Crystal  Space group  Case  Method  Remark  WF [eV]  observed
cuprostibite (Cu2Sb)  -  (100) facet, 8.1 Å film  revPBE  -  4.58  -
Ni2Si  #225  (110) facet, 5.6 Å film  GGA-PBE  -  4.71  Ni2Si (Pnma): work function 4.94 eV
Ni2GeSi  #11  (010) facet, 5.0 Å film  GGA-PBE  -  4.61  -
Cu5W  #182  (10-10) facet, 7.8 Å film  r²SCAN  -  4.18  -
L10 NiFe  P4/mmm  (101) surface, 10.3 Å film  revPBE  -  4.74  -
Au2Ag  #71  (010) facet, 10.2 Å film  GGA-PBEsol  -  4.92  -
LuVS6  Pm  sheet, 2 layers  vdW-DF-cx  doubtful  4.78  -
Ta4N5  #87  (001) facet, 4.3 Å film  r²SCAN  -  2.85  -
fluorite-type CoSi2  #225  (111) facet, 9.2 Å film  LDA  -  5.39  CoSi2 (Fm-3m): work function 4.4 eV (approximate mid-value of reported values)
HfTi2N3  P-3m1  (10-10) surface, 5.4 Å film  GGA-PBE  -  4.10  -
CoRh  -  (001)-cut slab, about 8 Å thick ({10-11} on the underlying hexagonal axes), with Pt for the outermost Co  GGA-PBEsol  -  5.33  -
NiBe3  #139  (100) facet, 6.3 Å film  GGA-PBEsol  -  4.76  -